Calculated properties

Compound  Symmetry  System  Functional  Result
ordered Pb3Cd2Se2Te0.5S2.5  #6  -1.5% strain applied along the [100] axis  SevenNet-0 (machine-learned potential)  volume per atom 26.9 Å³/atom
ordered Hf1.5Ti0.5Pt3  #38  -1% (001) biaxial strain  mBEEF  DOS within ~0.2 eV of E_F 0.488 states/eV per atom